First-principles data

formula, space group, theory, remark, result
SnSi11, Pmm2, HSE06, -, computed band gap 0.8 eV
Sr2Bi2O2Te3, C2/m, MS0, doubtful, hole mass (harmonic mean over directions) 0.257 m_e